Calculations on PtCu8Ag4P3S16 [P1] with DFT (r2SCAN) (remark: the magnetic order is undecided) yield a largest site-resolved magnetic moment of 0.19 Bohr magnetons and a μ0M of 0.02 T.
Calculations on NbTa2Te6 [C2/m] with r2SCAN+rVV10 yield a density ρ of 8.42 g/cc, a formation energy ΔEcp relative to the most competing phases of -5 meV atom⁻¹, an E_coh of 4.75 eV atom⁻¹ and a N(EF) of 0.36 per eV per atom.
Calculations on SnIn6Ba [P4/mmm] with DFT (r2SCAN) yield a bulk modulus of 40 GPa.
With DFT (r2SCAN), we obtain for V15TaSi8O56 [R3] a density ρ of 3.15 g/cc, a formation energy ΔEcp relative to the most competing phases of 74 meV atom⁻¹ and an E_coh of 6.03 eV atom⁻¹.
With the RPA on formation and cohesion (on r2SCAN's orbitals), we obtain for Sc6CN2 [C2/m] a RPA energy of formation ΔEf of -1.10 eV atom⁻¹ and a cohesive energy in the random-phase approximation of 5.57 eV atom⁻¹.
Calculations on Co2Fe5 [R-3m] with DFT (r2SCAN) yield an elongation of the equilibrium crystal shape of 1.02, a flatness of the equilibrium crystal shape of 1, a ⟨γ⟩_Wulff of 2.763 J m-2, a formation energy of a 5 nm nanoparticle of 0.100 eV atom⁻¹ and a Wulff crystal sphericity of 0.97.
Calculations on a Sc4Ba3O9(01-12) slab [R-3m] with DFT (r2SCAN) yield a valence band maximum below the vacuum level of 4.36 eV.
With r2SCAN+rVV10, we obtain for TiBa4As4 [P-43n] a density ρ of 4.89 g/cc, a formation energy ΔEcp relative to the most competing phases of -48 meV atom⁻¹ and an E_coh of 4.26 eV atom⁻¹.
Calculations on NbMn2Ni9 [P4/mmm] with DFT (r2SCAN) yield a modulus of elasticity in shear of 100 GPa and a modulus of elasticity of 257 GPa.
Calculations on a NiBi2O6(103) slab [P42/mnm] with DFT (r2SCAN) yield a surface formation energy of 0.94 J m-2.
With DFT (r2SCAN), we obtain for MnZrSb [P4/nmm] an enthalpy of formation of -0.52 eV atom⁻¹.
Calculations on the (11-21) surface of CaPd5 [P6/mmm] with DFT (r2SCAN) yield a surface formation energy of 1.39 J m-2.
With DFT-PBEsol, we obtain for V3SiC2 [P63/mmc] a density ρ of 5.52 g/cc, a formation energy ΔEcp relative to the most competing phases of 41 meV atom⁻¹ and a N(EF) of 0.70 per eV per atom.
Calculations on WIn24As7Te24 [Cm] with r2SCAN+rVV10 (remark: the magnetic order is undecided) yield a net magnetization of 0.02 μB/atom.
Calculations on a Zr2HfO(001) slab [C2/c] (slab: large) with DFT (r2SCAN) yield a r²SCAN ΔE_ads(F) of -2.90 eV.
With DFT (r2SCAN), we obtain for a neutral nitrogen vacancy defect (VN) in Ti2ScN2 [Immm] a M_tot(with vacancy) − M_tot(pristine) of 0.00 Bohr magnetons.
With DFT (r2SCAN), we obtain for the (121) surface of LuCoO3 perovskite [Pnma] a r2SCAN molecular adsorption energy of H2 of -0.34 eV.
With RPBE, we obtain for a Cd2MgSe3(010) slab [Imm2] (remark: relaxed again to a volume 8% larger than its try's) an Ead of H using RPBE of 1.43 eV.
With r2SCAN+rVV10, we obtain for ZnK2Se2 [Ibam] an enthalpy of formation of -1.23 eV atom⁻¹.
Calculations on chalcopyrite MgGeP2 with optB86b-vdW yield an enthalpy of formation of -0.33 eV atom⁻¹.
Calculations on Sr8Bi5I [I-4] with G₀W₀@r2SCAN (with r2SCAN's spin-orbit coupling added) yield a calculated minimum direct band gap (G0W0+SOC) of 0.99 eV and a calculated difference between the direct and fundamental band gaps (G0W0+SOC) of 0.00 eV.
With r2SCAN+U, we obtain for AlFeLa2O6 [R-3] a net magnetization of 0.00 μB/atom.
With hybrid DFT (HSE06), we obtain for HgMg4S5 [R3m] a calculated minimum direct band gap of 2.32 eV and a calculated band gap including spin-orbit coupling of 2.31 eV.
Calculations on L21 GaNbCo2 with DFT (r2SCAN) yield a modulus of elasticity in shear of 100 GPa and a modulus of elasticity of 257 GPa.